DFT results

Formula, Symmetry, Theory, Calculated spin-orbit-corrected G0W0 minimum direct gap [eV], Calculated energy difference between the lowest direct and fundamental quasiparticle gaps (G₀W₀ including spin–orbit coupling) [eV]
arsenic monosulfide, "C2/c, monoclinic", G₀W₀@r²SCAN (with r²SCAN's spin-orbit coupling added), 3.03, 0.15
stannic sulfide, "Fd-3m, cubic", G₀W₀@r²SCAN (with r²SCAN's spin-orbit coupling added), 2.39, 0.14
V2O5, P-3m1, G₀W₀@r²SCAN, 4.02, 0.05
dicesium disulfide, "Immm, orthorhombic", G₀W₀@r²SCAN (with r²SCAN's spin-orbit coupling added), 4.14, 0.21
Ag2InAlTe4 (silver indium aluminum telluride), "I-4, tetragonal", G₀W₀@r²SCAN (with r²SCAN's spin-orbit coupling added), 1.46, 0.00
B2BaHfO6, "R-3, rhombohedral", G₀W₀@r²SCAN (with r²SCAN's spin-orbit coupling added), 7.74, 0.02
AcAsBa2O8Zr3, "P4/nmm, tetragonal", G₀W₀@r²SCAN (with r²SCAN's spin-orbit coupling added), 2.18, 0.03
Li4O22PoTa7, "R-3, rhombohedral", G₀W₀@r²SCAN (with r²SCAN's spin-orbit coupling added), 2.50, 0.22
Cl2SeTl4, "I-42d, tetragonal", G₀W₀@r²SCAN (with r²SCAN's spin-orbit coupling added), 2.07, 0.18
Ge4HfO10, "Pbcn, orthorhombic", G₀W₀@r²SCAN (with r²SCAN's spin-orbit coupling added), 5.65, 0.00
orpiment (arsenious sulfide), -, G₀W₀@r²SCAN (with r²SCAN's spin-orbit coupling added), 3.22, 0.23
γ-indium(II) selenide, "R3m, rhombohedral", G₀W₀@r²SCAN (with r²SCAN's spin-orbit coupling added), 1.41, 0.00
GeI8In2, "C2/m, monoclinic", G₀W₀@r²SCAN (with r²SCAN's spin-orbit coupling added), 3.01, 0.15
As2S7, Imm2, G₀W₀@r²SCAN (with r²SCAN's spin-orbit coupling added), 3.14, 0.31
bismuth sulphide, "R-3m, rhombohedral", G₀W₀@r²SCAN (with r²SCAN's spin-orbit coupling added), 0.66, 0.00
Bi4O12Si2Ti, "I-42d, tetragonal", G₀W₀@r²SCAN (with r²SCAN's spin-orbit coupling added), 5.50, 0.10
K2Li4O3 (potassium lithium oxide), "I4/mmm, tetragonal", G₀W₀@r²SCAN, 5.89, 0.02
AsNbO5, "P4/n, tetragonal", G₀W₀@r²SCAN (with r²SCAN's spin-orbit coupling added), 5.69, 0.21
YAl3Te6 (yttrium aluminum telluride), "P2/m, monoclinic", G₀W₀@r²SCAN (with r²SCAN's spin-orbit coupling added), 1.89, 0.00
BaIn2Te4, I422, G₀W₀@r²SCAN (with r²SCAN's spin-orbit coupling added), 2.25, 0.52
Ag2CdS6Se2Sn3, "R-3m, rhombohedral", G₀W₀@r²SCAN (with r²SCAN's spin-orbit coupling added), 1.41, 0.17
Se4Te2W3, "Cm, monoclinic", G₀W₀@r²SCAN (with r²SCAN's spin-orbit coupling added), 1.47, 0.36
ordered MgTe0.25Se0.75, "P4/nmm, tetragonal", G₀W₀@r²SCAN (with r²SCAN's spin-orbit coupling added), 2.63, 0.18
Lu2ZrO5 (lutetium zirconium oxide), "Cmcm, orthorhombic", G₀W₀@r²SCAN (with r²SCAN's spin-orbit coupling added), 6.30, 0.20
lead metastannate, "Imma, orthorhombic", G₀W₀@r²SCAN (with r²SCAN's spin-orbit coupling added), 3.86, 0.71
forsterite (dimagnesium silicate), -, G₀W₀@r²SCAN, 8.44, 0.00
SbSe2, "C2/m, monoclinic", G₀W₀@r²SCAN (with r²SCAN's spin-orbit coupling added), 1.29, 0.12
LiMgTaO4 (lithium magnesium tantalum oxide), "P4122, tetragonal", G₀W₀@r²SCAN (with r²SCAN's spin-orbit coupling added), 7.11, 0.03
AgAuO2 (silver gold oxide), "P21/c, monoclinic", G₀W₀@r²SCAN (with r²SCAN's spin-orbit coupling added), 1.90, 0.28
Tl3InSn3O12 (thallium indium tin oxide), "P-1, triclinic", G₀W₀@r²SCAN (with r²SCAN's spin-orbit coupling added), 1.57, 0.00
BiAl(BO3)2, R-3, G₀W₀@r²SCAN (with r²SCAN's spin-orbit coupling added), 5.47, 0.18
As2Ca3Cd2Se2, "R-3m, rhombohedral", G₀W₀@r²SCAN (with r²SCAN's spin-orbit coupling added), 2.07, 0.01